DFT results

With harmonic transition-state theory on r²SCAN+rVV10//rev-vdW-DF2, we obtain for the reaction MoCp2Cl* → MoCp2* + Cl* on Mo(110) (remark: the same calculation in rev-vdW-DF2 missed its lab check on barriers; the barrier may be far too high, as the path may not begin at the reactant's lowest pose) a log10 of the forward rate constant in s⁻¹ at 200 °C of 5.6, a log10 of the forward rate constant in s⁻¹ at 300 °C of 7.0, a log10 of the forward rate constant in s⁻¹ at 400 °C of 8.1 and a log10 of the backward rate constant in site⁻¹ s⁻¹ at 300 °C and unit coverages of 4.3. Calculations on the reaction RuO(OH)* → RuO* + OH* on Ru(10-11) with harmonic transition-state theory on r²SCAN+rVV10//rev-vdW-DF2 (remark: the same calculation in rev-vdW-DF2 missed its lab check on barriers) yield a log10 of the forward rate constant in s⁻¹ at 200 °C of 6.2, a log10 of the forward rate constant in s⁻¹ at 300 °C of 7.4, a log10 of the forward rate constant in s⁻¹ at 400 °C of 8.3 and a log10 of the backward rate constant in site⁻¹ s⁻¹ at 300 °C and unit coverages of 7.8. With harmonic transition-state theory on rev-vdW-DF2, we obtain for the surface step NH3* + Cl* → NH2* + HCl* on an Rh(111) slab carrying 4.0 preadsorbed Cl atoms per nm² (1.01 nm² of surface per periodic cell) (remark: this method missed its lab check on clean surfaces' barriers; only an estimate, as no saddle converged) a log10(k_f/s⁻¹) at 200 °C, per site at unit coverages of -3.3, a log10(k_f/s⁻¹) at 300 °C, per site at unit coverages of -0.5 and a log10(k_f/s⁻¹) at 400 °C, per site at unit coverages of 1.5.